DFT results

r2SCAN+rVV10 run on Sc2GeTe4 (C2/m) finished: enthalpy of formation = -1.00 eV atom⁻¹
HSE06+D3 run on orthorhombic silicon disulfide (Ibam, No. 72) finished: magnetization M = 0.00 μB/atom
HSE06 run on Cs2HgSe2 (I4/mmm, No. 139) finished: magnetization M = 0.00 μB/atom
r2SCAN run on CaAl2As2 (R-3m, No. 166) finished: enthalpy of formation = -0.82 eV atom⁻¹